Compound	Space group	System	Functional	Remark	Computed band gap [eV]	experiment
NbMnRhAl	F-43m, No. 216	-	DFT (LDA)	-	0.00	-
Zr2N2Te	Immm, No. 71	(001) biaxial strain, ε = +1%	r2SCANh	-	1.11	-
Ga2Au2Sn	P3m1	-	DFT (PBEsol)	-	0.00	-
C7H8N4S	P2_1, No. 4	P = 1 GPa	evGW@r2SCAN	-	5.33	-
Hf3SeTe5	P3m1	-	HSE06+D3(BJ)	-	0.00	-
Cd3HgTe4	Pmm2, No. 25	-	hybrid DFT (HSE06)	-	1.07	Cd0.75Hg0.25Te (alloy, F-43m): optical gap = 1.03 eV (film, electrodeposited, annealed at 300 C, optical absorption)
Co2B	I4/mcm, No. 140	+2.4% (001) biaxial strain, out-of-plane dimension fixed	DFT (r2SCAN)	-	0.00	unstrained Co2B (I4/mcm): band gap = 0 eV (a metal, no gap)
TiRuIr2Si5	P3m1, No. 156	fixed TiRuNi2Si5 cell	DFT (r2SCAN)	-	0.00	-
BaB2O3F2	P31m, No. 157	fixed PbB2O3F2 cell	M05	-	10.93	-
CdTe	R3m, No. 160	-	PBE0-1/3	-	2.72	CdTe (zinc blende, F-43m): band gap = 1.5 eV
PbMnZnF6	P312	-	hybrid DFT (HSE06)	-	4.39	-
Hg4SeSTe2	I-4, No. 82	fixed Cd4SeSTe2 cell	DFT (r2SCAN)	-	0.00	-
Au2InSn	P4/mmm, No. 123	-	AM05+SOC	-	0.00	-
pyrochlore-type In2Si2O7	-	P = 15 GPa	RS-DDH	-	4.96	-
GaAl2N2As	P3m1, No. 156	+1.5% (10-10) biaxial strain, out-of-plane dimension fixed	hybrid DFT (HSE06)	-	0.00	-
Zr6IrBiSb	P-62m, No. 189	-	DFT (r2SCAN)	-	0.00	-
LaAu2GeSb	P4/nmm, No. 129	fixed LaPd2GeSb cell	hybrid DFT (HSE06)	-	0.00	-
Fe6GaIn	P4/mmm, No. 123	fixed Fe6GaAl cell	hybrid DFT (HSE06)	doubtful: it relaxed to a cell whose proportions differ from the given one's by over 8%	0.00	-
CBr2Se4	Pna2_1, No. 33	-1.5% axial strain in the [010] direction	rVV10	doubtful: it relaxed to a cell whose proportions differ from the given one's by over 8%	1.00	-
Sb6S4Se2Te3	Cm	-	revM11	-	4.35	-
Ga6NP5	P3m1	-0.5% biaxial strain in the (0001) plane	hybrid DFT (HSE06)	-	0.41	-
Sn3Zn3Se5Te	P3m1, No. 156	-	M06-SX	-	0.00	-
RuNi5	Amm2, No. 38	+3.6% (010) biaxial strain, out-of-plane dimension fixed	hybrid DFT (HSE06)	-	0.00	-
SiI3At	Pmn21	-	HSE06+D3	-	3.29	-